Computed values

r2SCAN gives CuCo$_{3}$GaSe$_{5}$ (C222, no. 21) a largest atomic moment of 2.27 μB, a magnetisation of 0.00 T and a lead of parallel spins over the best other order of -153 meV per magnetic atom. HSE06 gives MgSiN2 (R-3m) a calculated band gap of 5.89 eV. In the lab, MgSiN2 (Pna21) shows a band gap of 5.6 eV (X-ray emission and absorption). r2SCAN predicts that HfVF$_{6}$ (Fm$\bar{3}$m, no. 225) has a net magnetic moment of 0.00 μB per atom. r2SCAN predicts that NaBa2TcO6 (Fm-3m) has a net magnetic moment of 0.00 μB per atom. PBE predicts that Cs2PdSb2 (Cmcm) has a density of 4.97 g/cm³ and a cohesive energy of 2.62 eV/atom. r2SCAN+rVV10 gives Tl$_{2}$O (R$\bar{3}$m, no. 166) a shear modulus of 14 GPa and a Young's modulus of 35 GPa. r2SCAN+D4 gives LuCl$_{3}$ (R$\bar{3}$, no. 148) a net magnetic moment of 0.00 μB per atom. r2SCAN+rVV10 predicts that SrSb$_{3}$ (C2/m, no. 12) has a net magnetic moment of 0.00 μB per atom.